MgS2SeZn2 (P3m1) (at 2 GPa) was studied in PBE, where its lattice parameter along the a axis equals 3.932 Å, its length of lattice vector c equals 9.656 Å, its density ρ equals 3.830 g/cm³ and its average nearest-neighbor distance equals 2.365 Å. Within rev-vdW-DF2, MoS4V (P-6m2) (under biaxial strain of +2% in the (0001) plane) is found to have a lattice parameter along the a axis of 3.228 Å, a length of lattice vector c of 11.98 Å, a density ρ of 4.228 g/cm³, an average nearest-neighbor distance of 2.396 Å, a distance from vanadium to the closest atom in its first coordination shell of 2.371 Å and a maximum first-shell V–neighbour separation r_max of 2.371 Å. Within rev-vdW-DF2, SnGe3I8 (P-6m2) is found to have a lattice parameter along the a axis of 4.139 Å, a length of lattice vector c of 31.97 Å, a density ρ of 4.733 g/cm³ and an average nearest-neighbor distance of 3.101 Å. SiGe (Pmma) (at 6 GPa) was studied in PBEsol, where its lattice parameter along the a axis equals 3.835 Å, its unit cell dimension b equals 3.842 Å, its length of lattice vector c equals 5.421 Å, its density ρ equals 4.187 g/cm³ and its average nearest-neighbor distance equals 2.333 Å. Within PBE, GaInPSb (Pmm2) is found to have a lattice parameter along the a axis of 4.255 Å, a unit cell dimension b of 4.320 Å, a length of lattice vector c of 6.118 Å, a density ρ of 4.980 g/cm³, an average nearest-neighbor distance of 2.559 Å and a distance from antimony to the closest atom in its first coordination shell of 2.658 Å. Within r2SCAN+D3(BJ), Ga8S3Se5 (Cm) is found to have a lattice parameter along the a axis of 32.31 Å, a unit cell dimension b of 3.689 Å, a length of lattice vector c of 6.383 Å, a density ρ of 4.664 g/cm³, an average nearest-neighbor distance of 2.385 Å and a β (conventional cell) of 101.1 °. Within PBEsol, HfZrO4 (P21) (+2.4% biaxial strain in the (010) plane) is found to have a lattice parameter along the a axis of 5.225 Å, a unit cell dimension b of 5.081 Å, a length of lattice vector c of 5.396 Å, a density ρ of 7.846 g/cm³, an average nearest-neighbor distance of 2.072 Å and a distance from oxygen to the closest atom in its first coordination shell of 2.030 Å. C2HfZr (P4/mmm) (uniaxial [001] strain of +0.5%) was studied in PBE, where its lattice parameter along the a axis equals 3.307 Å, its length of lattice vector c equals 4.703 Å, its density ρ equals 9.483 g/cm³, its average nearest-neighbor distance equals 2.338 Å, its distance from hafnium to the closest atom in its first coordination shell equals 2.338 Å and its maximum first-shell Hf–neighbour separation r_max equals 2.352 Å. Within rev-vdW-DF2, a sheet of GeSb2Se4 is found to have a lattice parameter along the a axis of 3.992 Å, an average nearest-neighbor distance of 2.784 Å and a height difference Δz between the highest and lowest atoms of 10.54 Å. Within PBE, Co2NiRh (Pmm2) (uniaxial [010] strain of +2.4%) is found to have a lattice parameter along the a axis of 2.580 Å, a unit cell dimension b of 4.234 Å, a length of lattice vector c of 4.400 Å, a density ρ of 9.653 g/cm³, an average nearest-neighbor distance of 2.523 Å and a distance from cobalt to the closest atom in its first coordination shell of 2.497 Å. Within PBE, cubic cadmium fluoride (under biaxial strain of +2.4% in the (111) plane) is found to have a lattice parameter along the a axis of 5.525 Å, a density ρ of 5.936 g/cm³, an average nearest-neighbor distance of 2.321 Å, a distance from fluorine to the closest atom in its first coordination shell of 2.321 Å, a maximum first-shell F–neighbour separation r_max of 2.416 Å and an out-of-plane strain ε_⊥ for the (111) orientation of -3.072 %. As measured, unstrained CdF2 (Fm-3m) has a density of 6.33 g/cm³ (298 K). As measured, unstrained CdF2 (fluorite, Fm-3m) has a = 5.4 Å (298 K). Within PBEsol, a sheet of arsenic trisulfide (As2S3) (uniaxial strain of +2% in the sheet plane, transverse to the shortest primitive vector) is found to have a lattice parameter along the a axis of 4.049 Å, a unit cell dimension b of 11.62 Å, an average nearest-neighbor distance of 2.272 Å, a height difference Δz between the highest and lowest atoms of 2.707 Å, a distance from sulfur to the closest atom in its first coordination shell of 2.260 Å and a maximum first-shell S–neighbour separation r_max of 2.322 Å.